Compound	Space group	Case	Theory	Result
Y4Bi3O6F9	Pc	temperature: 300	Boltzmann equation in the hybrid HSE06	mean relative phonon linewidth at 300 K (HSE06) 6.1 %; HSE06 coherence fraction κ_C/(κ_P + κ_C) at 300 K 54 %
2H epsilon-gallium selenide	-	-	r²SCAN with independent particles and HSE06's gap, where absorption reaches 1 per μm	threshold energy hν for an absorption coefficient of 1 per micron 2.00 eV
BNH	Cmcm	-	HSE06	calculated band-gap energy 5.26 eV
Mn2GeO6 (001)	C2/m	-	r²SCAN	specific surface energy 0.37 J/m^2
Ta2O3F3	Pm-3m	-	r²SCAN	average volume per atom 15.4 Å3/atom
Sc2O	P42/mnm	-	Meep, on r²SCAN	365 nm extinction ratio as a wire-grid polarizer 17.7 dB; wire-grid transmission for the passed polarisation at 365 nm 67 %
FePtP6	Pn-3	-	HSE06	calculated minimum direct band gap 0.50 eV
Cu4SnAs4P6	R3m	-	r²SCAN	calculated band-gap energy 0.66 eV